DFT results

An F atom (bonded to C; one of 2 alike) of intact adsorbed CF3 on bare RuAl(110) (coverage 1.00 per nm²) was studied in r²SCAN ΔSCF on r²SCAN+rVV10 geometries (remark: its lab check passed, but had no case like this; at best metastable, as a reacted form is lower), where its F 1s core-electron binding energy (CEBE) from E_F on a scale anchored to one measured line equals 686.05 eV.
Within r²SCAN ΔSCF on r²SCAN+rVV10 geometries, an F atom (bonded to C, and to Al of the surface; one of 2 alike) of intact adsorbed hexafluoroacetylacetone (enol) on pristine α-Al2O3(0001) (surface concentration Γ = 0.73 nm⁻²) (remark: its lab check passed, but had no case like this; at best metastable, as a reacted form is lower; a bond of the surface opens) is found to have an E_B(F 1s) (adsorbate-free surface E_vac = 0, calibrated to one experimental line) of 693.78 eV.
An F atom (in F5W; bonded to W; F-W 1.91 Å; one of 3 alike) of reacted WF6 (split into F5W (on Si) and F (on Si)) on clean (010)-oriented NiSi surface (Pnma convention, b shorter than a and c) (surface concentration Γ = 0.89 nm⁻²) was studied in r²SCAN ΔSCF on r²SCAN+rVV10 geometries (remark: its lab check passed, but had no case like this; the thin slab distorts; the surface is metastable, as it has a lower form; other products may be lower), where its F 1s core-electron binding energy (CEBE) from E_F on a scale anchored to one measured line equals 684.33 eV.
An F atom (bonded to 3 Rh of the surface) of reacted SF6 (split into F3S (on Rh) and 3 × F (on Rh)) on pristine Rh(111) (surface concentration Γ = 1.01 nm⁻²) was studied in RPBE ΔSCF on r²SCAN+rVV10 geometries (remark: its lab check passed, but had no case like this; other products may be lower), where its F 1s core-electron binding energy (CEBE) from E_F on a scale anchored to one measured line equals 682.72 eV.
An F atom (bonded to B; one of 2 alike) of intact adsorbed BF3 on a-InGaZnO4 with OH coverage of 6.9 nm⁻² (surface concentration Γ = 0.86 nm⁻²) was studied in r²SCAN ΔSCF on r²SCAN+rVV10 geometries (remark: its lab check passed, but had no case like this; one small patch, and a learned potential made the glass; the surface is metastable, as it has a lower form; partly dissociated, with a bond stretched by over 18%; a bond of the surface opens), where its E_B(F 1s) (adsorbate-free surface E_vac = 0, calibrated to one experimental line) equals 690.80 eV.
An F atom (bonded to W) of intact adsorbed WF6 on pristine Mo(110) (surface concentration Γ = 0.89 nm⁻²) was studied in PBEsol ΔSCF on r²SCAN+rVV10 geometries (remark: its lab check passed, but had no case like this; partly dissociated, with a bond stretched by over 18%; at best metastable, as a reacted form is lower), where its F 1s core-electron binding energy (CEBE) from E_F on a scale anchored to one measured line equals 683.58 eV.
Within PBEsol ΔSCF on r²SCAN+rVV10 geometries, an F atom (bonded to Si of the surface; one of 2 alike) of reacted XeF2 (split into Xe (with no bond to the surface) and 2 × F (on Si)) on F/Si(100)-(2×1) (1 ML, one F per dimer atom) (surface concentration Γ = 0.85 nm⁻²) (remark: its lab check passed, but had no case like this; other products may be lower) is found to have an E_B(F 1s) (adsorbate-free surface E_vac = 0, calibrated to one experimental line) of 691.99 eV.
An F atom (bonded to B; F-B 1.34 Å) of intact adsorbed BF3 on α-cristobalite SiO2(101) with 4.9 single silanols per nm² (coverage 0.61 per nm²) was studied in PBEsol ΔSCF on r²SCAN+rVV10 geometries (remark: its lab check passed, but had no case like this), where its E_B(F 1s) (adsorbate-free surface E_vac = 0, calibrated to one experimental line) equals 692.16 eV.
Within r²SCAN ΔSCF on r²SCAN+rVV10 geometries, a surface F atom (bonded to 2 Zn, and to Mo of the adsorbate; 0.1 Å below the adsorbate-free surface's top heavy atom) beside reacted MoO2Cl2 (split into ClMoO2 (on F, O and Zn) and Cl (on Zn)) on fluorinated wurtzite ZnO(10-10), with 11.9 F per nm² (surface concentration Γ = 0.75 nm⁻²) (remark: its lab check passed, but had no case like this; the surface is metastable, as it has a lower form; other products may be lower) is found to have an E_B(F 1s) (adsorbate-free surface E_vac = 0, calibrated to one experimental line) of 691.54 eV.
Within HSE06 ΔSCF on r²SCAN+rVV10 geometries, an F atom (in a molecule with no bond to the surface; bonded to H; accepting an H bond from N, donating an H bond to N) of intact adsorbed HF on β-Si3N4(0001) with 6.0 NH2 and 6.0 NH per nm² (coverage 0.67 per nm²) (remark: its lab check passed, but had no case like this) is found to have an E_B(F 1s) (adsorbate-free surface E_vac = 0, calibrated to one experimental line) of 688.86 eV.
Within r²SCAN ΔSCF on r²SCAN+rVV10 geometries, an F atom (bonded to Hf of the surface; accepting an H bond from O) of reacted F2 (split into 2 × F (on Hf)) on a-HfO2 with OH coverage of 6.7 nm⁻² (surface concentration Γ = 0.84 nm⁻²) (remark: its lab check passed, but had no case like this; one small patch, and a learned potential made the glass; other products may be lower) is found to have an E_B(F 1s) (adsorbate-free surface E_vac = 0, calibrated to one experimental line) of 689.26 eV.
An F atom (in F3S; bonded to S; F-S 1.59 Å; one of 2 alike) of reacted SF6 (split into F3S (on Si) and 3 × F (on Ti)) on clean C54-TiSi2(001) (surface concentration Γ = 0.64 nm⁻²) was studied in RPBE ΔSCF on r²SCAN+rVV10 geometries (remark: its lab check passed, but had no case like this; the thin slab distorts; the surface is metastable, as it has a lower form; other products may be lower), where its F 1s core-electron binding energy (CEBE) from E_F on a scale anchored to one measured line equals 686.24 eV.
Within r²SCAN ΔSCF on r²SCAN+rVV10 geometries, an F atom (bonded to Ti, and to Si of the surface; one of 2 alike) of intact adsorbed TiF4 on adsorbate-free (111) surface of CoSi2 with Si/Co/Si as its top three atomic layers (surface concentration Γ = 0.91 nm⁻²) (remark: its lab check passed, but had no case like this) is found to have a F 1s core-electron binding energy (CEBE) from E_F on a scale anchored to one measured line of 685.61 eV.
An F atom (bonded to B; accepting 2 H bonds from N; one of 3 alike) of intact adsorbed BF3 on NH2/NH3-terminated AlN(0001) (3:1, one adsorbate on each top Al atom) (surface concentration Γ = 1.00 nm⁻²) was studied in r²SCAN ΔSCF on r²SCAN+rVV10 geometries (remark: its lab check passed, but had no case like this; the slab has an unscreened polarization field; the slab's own field lowers the top's lines by roughly 0.55 eV against the substrate's), where its E_B(F 1s) (adsorbate-free surface E_vac = 0, calibrated to one experimental line) equals 689.82 eV.
An F atom (bonded to 2 Zr of the surface) of reacted hexafluorobutadiene (split into C4F4 (on O and Zr) and 2 × F (on Zr)) on bare monoclinic ZrO2(-111) (coverage 0.75 per nm²) was studied in PBEsol ΔSCF on r²SCAN+rVV10 geometries (remark: its lab check passed, but had no case like this; other products may be lower), where its E_B(F 1s) (adsorbate-free surface E_vac = 0, calibrated to one experimental line) equals 689.06 eV.
Within PBEsol ΔSCF on r²SCAN+rVV10 geometries, an F atom (bonded to Al) of intact adsorbed AlF3 on bare Cu(111) (coverage 1.14 per nm²) (remark: its lab check passed, but had no case like this) is found to have a F 1s core-electron binding energy (CEBE) from E_F on a scale anchored to one measured line of 684.19 eV.
An F atom (bonded to 3 Ru of the surface; one of 2 alike) of reacted XeF2 (split into Xe (on Ru) and 2 × F (on Ru)) on pristine Ru(0001) (surface concentration Γ = 0.99 nm⁻²) was studied in RPBE ΔSCF on r²SCAN+rVV10 geometries (remark: its lab check passed, but had no case like this; other products may be lower), where its F 1s core-electron binding energy (CEBE) from E_F on a scale anchored to one measured line equals 683.17 eV.
An F atom (bonded to 3 Co of the surface; one of 2 alike) of reacted F2 (split into 2 × F (on Co)) on bare Co(0001) (coverage 1.19 per nm²) was studied in r²SCAN ΔSCF on r²SCAN+rVV10 geometries (remark: its lab check passed, but had no case like this; other products may be lower), where its F 1s core-electron binding energy (CEBE) from E_F on a scale anchored to one measured line equals 683.75 eV.